{"formula": "NiCu8Al3", "sg": "C2", "case": "Li substituting for Cu (site 5 of 5), 1 in 32", "xc": "DFT (PBEsol)", "energy of substitution [eV]": 0.1}
{"formula": "La2AsSe", "sg": "#141", "xc": "DFT (PBEsol)", "density of states within about 0.4 eV of the Fermi energy [states/eV per atom]": 0.425}
{"formula": "Li3BrI2", "sg": "#44", "xc": "r2SCAN+rVV10", "V/N [Å³ per atom]": 29}
{"formula": "TiAu4", "sg": "#12", "case": "Sn replacing Au (Sn_Au), 1 in 24", "xc": "PET-MAD-S 1.6 (machine-learned potential)", "energy of substitution [eV]": 0.9}